According to r2SCAN+rVV10, P4/mmm TiAl(001) on I4/mmm SrO2(001) (remark: this method failed a lab check: work of separation) has a work of separation W_sep of 8.09 J m-2.
At the r2SCAN+rVV10 level, Fm-3m CaF2(110) on Pm-3m SrMnO3(110) shows a work of separation W_sep of 0.884 J m-2, a minimum atom–atom distance between film and substrate of 2.28 Å and a dipole-induced potential shift at the interface of -1.42 eV.
According to r2SCAN+rVV10, P-3m1 Ag2F(01-11) on P-3m1 MgBr2(0001) (remark: this method failed a lab check: work of separation) has a work of separation W_sep of 0.350 J m-2.
According to r2SCAN+rVV10, I4/m Ti5Te4(110) on Pnma MoO3(100) (remark: this method failed a lab check: work of separation) has a work of separation W_sep of 1.00 J m-2.
At the r2SCAN+rVV10 level, F-43m AlAs(111)A on R-3c Al2O3(0001) shows a work of separation W_sep of 1.25 J m-2, a minimum atom–atom distance between film and substrate of 1.91 Å and a dipole-induced potential shift at the interface of 0.665 eV.
According to r2SCAN+rVV10, a fcc Rh (111)/cubic ZrN (100) junction has a work of separation W_sep of 3.47 J m-2, a minimum atom–atom distance between film and substrate of 2.29 Å and a ΔΦ (Rh relative to ZrN) of 3.07 eV.
At the r2SCAN+rVV10 with HSE06 band edges level, a hcp Lu (0001)/4H SiC (0001)B Schottky contact, lattice match 2 (remark: this method failed a lab check: a barrier's change between two metals on one substrate) shows a Schottky barrier height for electrons of 1.42 eV and a Schottky barrier height for holes of 1.72 eV.
According to r2SCAN+rVV10, a tetragonal HfSiS (001)/cubic CsH (100) junction (remark: this method failed a lab check: work of separation) has a work of separation W_sep of 0.269 J m-2.
At the r2SCAN+rVV10 level, an orthorhombic MgGeN₂ (010)/orthorhombic Bi₂GeO₅ (100) junction shows a work of separation W_sep of 2.54 J m-2, a minimum atom–atom distance between film and substrate of 1.84 Å and a dipole-induced potential shift at the interface of -0.920 eV.
According to r2SCAN+rVV10 with HSE06 band edges, cubic BaF₂ (110) on a zinc-blende ZnTe (110) substrate has a band offset VBM(BaF₂) − VBM(ZnTe) of -5.04 eV and a band offset CBM(BaF₂) − CBM(ZnTe) of 1.76 eV.
According to DFT (r2SCAN), BaAcFe₂O₅ (P4/mmm) has a modulus of elasticity in shear of 70 GPa and a Young's modulus E of 180 GPa.
According to r2SCAN+rVV10, a rock-salt KF (100)/orthorhombic SrV₂O₆ (001) junction has a work of separation W_sep of 0.458 J m-2, a minimum atom–atom distance between film and substrate of 2.37 Å and a dipole-induced potential shift at the interface of -1.98 eV.
At the r2SCAN+rVV10 level, P63/mcm Ti5Si3(10-10) on F-43m AlSb(110) shows a minimum atom–atom distance between film and substrate of 2.47 Å and a dipole-induced potential shift at the interface of -0.887 eV.
At the DFT (r2SCAN) level, a (101)-oriented surface of Ca₂HfZrO₆ (P4₂/n) shows a surface energy σ of 1.4 J m-2.
According to HSE06 + spin-orbit coupling, the Al₀.₀₆₂₅Ga₀.₉₃₇₅As₀.₄₃₇₅Sb₀.₅₆₂₅/InAlAs (75% In) heterojunction, strained to In₀.₇₅Al₀.₂₅As (001) has a band offset CBM(In₀.₇₅Al₀.₂₅As) − CBM(Al₀.₀₆₂₅Ga₀.₉₃₇₅As₀.₄₃₇₅Sb₀.₅₆₂₅) of -0.296 eV, a band offset VBM(Al₀.₀₆₂₅Ga₀.₉₃₇₅As₀.₄₃₇₅Sb₀.₅₆₂₅) − VBM(In₀.₇₅Al₀.₂₅As) of 0.527 eV, a calculated band gap of Al₀.₀₆₂₅Ga₀.₉₃₇₅As₀.₄₃₇₅Sb₀.₅₆₂₅ of 0.620 eV and a calculated band gap of In₀.₇₅Al₀.₂₅As of 0.851 eV.
According to r2SCAN+rVV10, a tetragonal MgF₂ (110)/CsCl-type TlCl (110) junction has a work of separation W_sep of 0.482 J m-2, a minimum atom–atom distance between film and substrate of 2.49 Å and a dipole-induced potential shift at the interface of 1.14 eV.
According to DFT (r2SCAN), Al₃₁SiO₄₈ (R3) has a modulus of elasticity in shear of 153 GPa and a Young's modulus E of 382 GPa.
At the r2SCAN+rVV10 level, a cubic CuI (110)/tetragonal SrS₂ (001) junction, lattice match 3 shows a work of separation W_sep of 0.695 J m-2, a minimum atom–atom distance between film and substrate of 2.19 Å and a dipole-induced potential shift at the interface of -0.0389 eV.
According to r2SCAN+rVV10, a hexagonal BeO (112̄0)/rhombohedral RbHoSe₂ (0001) junction, lattice match 2 has a work of separation W_sep of 0.166 J m-2, a minimum atom–atom distance between film and substrate of 3.09 Å and a dipole-induced potential shift at the interface of 0.285 eV.
According to r2SCAN+rVV10, a cubic CdSe (110)/rhombohedral KErTe₂ (101̄4) junction has a work of separation W_sep of 0.572 J m-2, a minimum atom–atom distance between film and substrate of 2.88 Å and a dipole-induced potential shift at the interface of 0.790 eV.
According to r2SCAN+rVV10, a cubic GaSb (100)/tetragonal SnO (001) junction has a work of separation W_sep of 0.253 J m-2, a minimum atom–atom distance between film and substrate of 2.96 Å and a dipole-induced potential shift at the interface of 0.447 eV.
According to r2SCAN+rVV10 with HSE06 band edges, cubic RbCl (110) on an orthorhombic CsS (011) substrate has a band offset VBM(RbCl) − VBM(CsS) of -3.33 eV and a band offset CBM(RbCl) − CBM(CsS) of 0.258 eV.
According to r2SCAN+rVV10, Pnma TiSi(210) on Pmc21 AlGaN2(110) [wurtzite (10-10)], fit 2 has a minimum atom–atom distance between film and substrate of 1.83 Å and a dipole-induced potential shift at the interface of 0.275 eV.
At the DFT (PBEsol) level, In₃Hf₄O₁₂ (R3) shows a density of 8.91 g/cc, an energy above the convex hull of competing phases of 117 meV per atom and a density of states at the Fermi level of 0.24 per eV per atom.